Simulation summary

RPBE//r2SCAN+rVV10 gives the etch step (*Ge)GeBr3 + HCl(g) → *GeH + GeBr3Cl(g) (HCl breaking the last Ge-Ge back bond; once the site has reacted with 2 Br2) on Ge(100)-(2×1), with one Br on each dimer atom (1.28 nm² cell) (remark: r2SCAN+rVV10 missed its lab check on barriers; a barrierless path may exist; a higher saddle may lie on the way; includes the strain of a crowded layer; other bonds change too; the saddle covers only a later part of the step) an activation energy E_a referenced to the path's starting point of 1.59 eV and a transition-state energy relative to the separated reactants of -0.90 eV.
rev-vdW-DF2//r2SCAN+rVV10 predicts that the ligand transfer O* + TiF4 → O-TiF3* + F*, which hands F to a top Zr atom (originally bonded to 6 O) on pristine monoclinic ZrO2(-111) (1.33 nm² surface cell) (remark: not checked against measurements) has an energy barrier from the adsorbed state of 0.24 eV, a transition-state energy relative to the separated reactants of -2.10 eV, a reverse activation barrier, E_a,rev of 0.12 eV and a max_(i<j) (E_j − E_i) along the reaction path of 0.24 eV.
HSE06-D3(BJ)//r2SCAN+rVV10 with a CCSD(T) cluster correction predicts that the reaction O-H* + SiH3(NiPr2) → O-SiH2(NiPr2)* + H2 (first ligand exchange) on a-SiO2 (4.1 OH/nm²) (1.45 nm² supercell) (remark: r2SCAN+rVV10 missed its lab check on barriers; one patch of a glass that a learned potential made) has a reaction barrier with respect to the adsorbed initial state of 1.81 eV.
RPBE//r2SCAN+rVV10 predicts that the etch step *TiCl2 + HCl(g) → *TiCl2-Cl + H (on 1 O), where Cl is shared with Ti (HCl splitting its H-Cl bond) on rutile TiO2(110) after chlorination to a terminal Cl density of 2.6/nm² and a bridging Cl density of 2.6/nm² (starting coordination of one Ti at the site: 4 O at 1.83, 1.84, 1.96, 2.01 Å + 2 Cl at 2.47, 2.50 Å, A_cell = 1.15 nm²) (remark: not checked against measurements; a higher saddle may lie on the way; includes the strain of a crowded layer; sensitive to the slab's thickness; the saddle covers only a later part of the step) has an energy barrier from the adsorbed state of 1.23 eV, a transition-state energy relative to the separated reactants of 1.40 eV and a max_(i<j) (E_j − E_i) along the reaction path of 1.40 eV.
r2SCAN+rVV10 gives the etch step (*Si)2SiCl2 + F(g) → (*Si)SiCl2F + *Si• (F• breaking the Si-Si back bond; once the site has reacted with 1 Cl2) on mono-Cl-terminated Si(100)-(2×1) (one Cl bonded to each dimer atom) (1.18 nm² surface cell) (remark: this method missed its lab check on barriers; includes the strain of a crowded layer; no saddle was found; semilocal DFT tends to lower or remove radicals' barriers; the barrier from the intact adsorbed state is unknown; the path was followed in a higher electronic state) an energy barrier from the start of the reaction path of 0.00 eV.
RPBE//r2SCAN+rVV10 gives the reaction SiHCl* → SiH* + Cl* (decomposition of an adsorbed fragment; the group's Cl moves to a surface Si atom that is two bonds from its site) bridging the two atoms of one dimer (Si and Si) on otherwise clean Si0.5Ge0.5(001)-2×1, strained to the lattice of Si (−2.0%) (2.36 nm² cell) (remark: r2SCAN+rVV10 missed its lab check on barriers; may be too high, as neighbouring dimers tilt alike at a saddle; one random arrangement of the alloy) an activation energy of 0.63 eV and a barrier for the reverse reaction of 0.59 eV.
r2SCAN+rVV10 gives the reaction O-ZnEt* + H2O2 → O-Zn(OEt)* + H2O (oxidant's insertion; following O-H* + ZnEt2 → O-ZnEt* + C2H6; the grafted Zn is bonded to one O and one OH of the surface) on OH-covered wurtzite ZnO(0001) with 5.6 bridging OH groups per nm² (1.08 nm² surface cell) (remark: not checked against measurements; a higher saddle may lie on the way; other bonds change too; the polar slab has an unscreened field; the saddle covers only a later part of the step) an energy barrier measured from the start of the path of 3.45 eV and a transition-state energy relative to the separated reactants of -2.08 eV.
HSE06-D3(BJ)//r2SCAN+rVV10 with a ωB97M-V cluster correction predicts that the etch step (*N)2(*NH)Si(OCH3) + HF(g) + H2O(g) → (*N)2(*NH)SiF + CH3OH(g) + H2O(g) (HF replacing OCH3, with H2O as the proton's relay) on (0001) face of beta-Si3N4 carrying 6.0 NH2 and 6.0 NH groups per square nanometer (1.50 nm² surface cell) (remark: r2SCAN+rVV10 missed its lab check on barriers; a lower path may exist; a proton is already shared or passed in the adsorbed state) has an activation energy E_a with respect to the adsorbed reactant state of 1.75 eV.
HSE06-D3(BJ)//r2SCAN+rVV10 predicts that the reaction O-AlEt2* + H2O → O-AlEt(OH)* + C2H6 (co-reactant's ligand exchange; following O-H* + AlEt3 → O-AlEt2* + C2H6; the grafted Al is bonded to one O and one OH of the surface) on a-Ta2O5 with 4.7 OH/nm² (1.27 nm² surface cell) (remark: r2SCAN+rVV10 missed its lab check on barriers; a lower path may exist; one patch of a glass that a learned potential made) has an energy barrier measured from the adsorbed state of 1.04 eV, a transition-state energy relative to the separated reactants of 0.22 eV and an E_b,rev referenced to the adsorbed products of 1.97 eV.